We ran derived from diffusion Monte Carlo on cohesion (with LDA's fixed nodes) and from the RPA on formation and cohesion (on r2SCAN's orbitals) on LiAlB₄C₄ in Cmce, orthorhombic and found that its RPA underbinding in the cohesive energy is 0.40 eV/atom.

When NaCl-type LiI is calculated with derived from diffusion Monte Carlo on cohesion (with LDA's fixed nodes) and from the RPA on formation and cohesion (on r2SCAN's orbitals), the RPA underbinding in the cohesive energy is 0.20 eV/atom.

We ran derived from diffusion Monte Carlo on cohesion (with LDA's fixed nodes) and from the RPA on formation and cohesion (on r2SCAN's orbitals) on AlSi₄C₄N in P3m1, trigonal and found that its RPA underbinding in the cohesive energy is 0.34 eV/atom.

When magnesium beryllium selenide (MgBeSe₂) in I4̄2d, tetragonal is calculated with derived from diffusion Monte Carlo on cohesion (with LDA's fixed nodes) and from the RPA on formation and cohesion (on r2SCAN's orbitals), the RPA underbinding in the cohesive energy is 0.16 eV/atom.

We ran derived from diffusion Monte Carlo on cohesion (with LDA's fixed nodes) and from the RPA on formation and cohesion (on r2SCAN's orbitals) on C₃H in R3̄m, rhombohedral and found that its RPA underbinding in the cohesive energy is 0.41 eV/atom.

When C₂N₂Se₂ in P2₁2₁2₁, orthorhombic is calculated with derived from diffusion Monte Carlo on cohesion (with LDA's fixed nodes) and from the RPA on formation and cohesion (on r2SCAN's orbitals), the RPA underbinding in the cohesive energy is 0.21 eV/atom.

When PBr₅ in P4/nmm, tetragonal is calculated with derived from diffusion Monte Carlo on cohesion (with LDA's fixed nodes) and from the RPA on formation and cohesion (on r2SCAN's orbitals), the RPA underbinding in the cohesive energy is 0.17 eV/atom.

We ran derived from diffusion Monte Carlo on cohesion (with LDA's fixed nodes) and from the RPA on formation and cohesion (on r2SCAN's orbitals) on rock-salt SrSe in Fm-3m and found that its RPA underbinding in the cohesive energy is 0.20 eV/atom.

When calcium magnesium oxide (Ca₂MgO₃) in P3̄m1, trigonal is calculated with derived from diffusion Monte Carlo on cohesion (with LDA's fixed nodes) and from the RPA on formation and cohesion (on r2SCAN's orbitals), the RPA underbinding in the cohesive energy is 0.21 eV/atom.

When LiSbF₆ in R3̄, rhombohedral is calculated with derived from diffusion Monte Carlo on cohesion (with LDA's fixed nodes) and from the RPA on formation and cohesion (on r2SCAN's orbitals), the RPA underbinding in the cohesive energy is 0.29 eV/atom.

We ran derived from diffusion Monte Carlo on cohesion (with LDA's fixed nodes) and from the RPA on formation and cohesion (on r2SCAN's orbitals) on rutile MgF₂ in P4₂/mnm, tetragonal and found that its RPA underbinding in the cohesive energy is 0.21 eV/atom.

When cristobalite-type PON in I2₁2₁2₁, orthorhombic is calculated with derived from diffusion Monte Carlo on cohesion (with LDA's fixed nodes) and from the RPA on formation and cohesion (on r2SCAN's orbitals), the RPA underbinding in the cohesive energy is 0.22 eV/atom.

When wurtzite BeO is calculated with derived from diffusion Monte Carlo on cohesion (with LDA's fixed nodes) and from the RPA on formation and cohesion (on r2SCAN's orbitals), the RPA underbinding in the cohesive energy is 0.21 eV/atom.

We ran derived from diffusion Monte Carlo on cohesion (with LDA's fixed nodes) and from the RPA on formation and cohesion (on r2SCAN's orbitals) on strontium phosphide (SrP) in P6̄2m, hexagonal and found that its RPA underbinding in the cohesive energy is 0.01 eV/atom.

We ran derived from diffusion Monte Carlo on cohesion (with LDA's fixed nodes) and from the RPA on formation and cohesion (on r2SCAN's orbitals) on rock-salt BaS in Fm-3m and found that its RPA underbinding in the cohesive energy is 0.12 eV/atom.

We ran derived from diffusion Monte Carlo on cohesion (with LDA's fixed nodes) and from the RPA on formation and cohesion (on r2SCAN's orbitals) on SiBAsO6 in P1 and found that its RPA underbinding in the cohesive energy is 0.34 eV/atom.

When Si₂O₃S in P2₁, monoclinic is calculated with derived from diffusion Monte Carlo on cohesion (with LDA's fixed nodes) and from the RPA on formation and cohesion (on r2SCAN's orbitals), the RPA underbinding in the cohesive energy is 0.29 eV/atom.

When BaSi₆N₈ in Imm2, orthorhombic is calculated with derived from diffusion Monte Carlo on cohesion (with LDA's fixed nodes) and from the RPA on formation and cohesion (on r2SCAN's orbitals), the RPA underbinding in the cohesive energy is 0.24 eV/atom.

We ran derived from diffusion Monte Carlo on cohesion (with LDA's fixed nodes) and from the RPA on formation and cohesion (on r2SCAN's orbitals) on BO in Pnnm and found that its RPA underbinding in the cohesive energy is 0.35 eV/atom.